DFT results

Within HSE06 ΔSCF, a Si atom (bonded to 1 O at 1.70 Å and 2 Si at 2.42 to 2.43 Å; 0.0 Å from the defect's centre; 0.1 Å into the Si from the Si/SiO2 interface at the channel's lower face) at a Si dangling bond (backed by two Si and one O) (charge -1; 0.1 Å into the Si from the Si/SiO2 interface at the channel's lower face) in a stack of ZrO2/SiO2 gate stack on Si(001) (remark: atoms' shifts narrowly missed their lab check; one small model of the interface; the frozen core made Si's shifts 12% too large in test molecules) is found to have a Si 2p binding energy shift with respect to the same atom without the defect of -1.63 eV. Within RPBE//rev-vdW-DF2, CH3CH2CH3(ads) → CH3CH2CH2(ads) + H(ads) on Al/Cu-terminated η2-CuAl(001) in the b < c < a axis setting (remark: not checked against measurements) is found to have a ΔE of reaction with adsorbates at infinite separation of 0.11 eV. Within r²SCAN, one extra Ag atom in organosilicate glass (SiCOH) with a 1:1 methyl:Si ratio (charge +1, mean over cells) (remark: the glass is a bond-switching model) is found to have a Bader charge of Ag in the initial-state minimum before the hop of 0.71 e, a total spin moment at the initial state (IS) of the hop of 0.0 Bohr magnetons, a distance from Ag to its nearest atom at the start of migration of 2.26 Å and a strain energy of the glass in the initial state of migration of 0.41 eV. Within r²SCAN, vacancy-assisted Pt migration in orthorhombic TiSi (titanium monosilicide) in Pnma (on Si's site, paired with a vacancy of Si, axes b < c < a, rich limits set by the pure elements or spontaneous vacancies, ignoring other compounds) (remark: this method missed its lab check; an upper bound; diffusion in real samples may be far faster) is found to have a Ti-rich activation energy for diffusion via equilibrium vacancies of 4.12 eV and a Si-rich activation energy for diffusion via equilibrium vacancies of 5.73 eV. Within LC-ωPBE-D3(BJ)/SMD//B3LYP-D4, the aqueous cleavage of the Ge-Ge bond of Ge(OGeH3)(GeH3)2-GeH3 (a cluster model of germanium under its native oxide) by F⁻ (3 further explicit waters, etchant at 1 mol/L, direct path with no adduct) (remark: this method missed its lab check; ωB97M-V's barriers for Ge and SiGe are far above those from measured etch rates) is found to have a free energy of activation ΔG_act (25 °C, max. rise from reactants or any prior minimum) of 152.3 kJ/mol and a lg(k/s⁻¹) per bond from Eyring theory at 25 °C and c(etchant) = 1 mol/L of -13.9. Within LAK on r²SCAN geometries, an In atom (bonded to 5 O and 1 H; to 6 O without the defect; 2.00 Å from the defect) at an O vacancy with one H 2.7 Å away (charge -1; as H on metal; the missing O was bonded to 1 In and 2 Ga; the metals nearest to the vacant site are Ga at 0.8 Å, In at 2.3 Å, Ga at 2.8 Å, Ga at 3.2 Å and Ga at 3.5 Å) in indium gallium oxide (amorphous, 1 In per 2 Ga) (remark: such values missed their lab check, which had only other elements; a learned potential made the glass; metals trap two of the electrons, and in HSE06 such forms are almost never as stable as charge +1; the sign means little, as η is near 1) is found to have a ¹¹⁵In C_Q of -115 MHz. Within r²SCAN, a C–N defect pair (C_Ge–N_Ge) in germanium-I (at the measured lattice, charge -3, C1 symmetry, local vibrational mode: the 2nd highest of 5, an asymmetric Ge-C-Ge stretch) is found to have a harmonic wavenumber shift Δν for ¹⁵N-for-¹⁴N substitution at the defect's nitrogen atom of -1.3 cm⁻¹ and a harmonic isotope shift ν(¹³C) − ν(¹²C) for substitution of the defect C atom of -20.5 cm⁻¹. Within HSE, C on Si's site next to N on C's site in 3C-SiC in F-43m (3C polytype, charge 0, spin 1/2, about C3v symmetry, nucleus: C with 3 C at 1.56 Å, part of the defect and with the most spin) is found to have a carbon-13 contact hyperfine coupling of 79.5 MHz, an anisotropic ¹³C HFC A_aniso (A∥ = A_iso + 2A_aniso) of 46.4 MHz, a net unpaired spin inside the atomic Voronoi polyhedron of 0.440 electrons, an integrated s spin density inside the atomic PAW sphere of 0.020 electrons and a p-orbital spin population in the atom's PAW sphere of 0.252 electrons.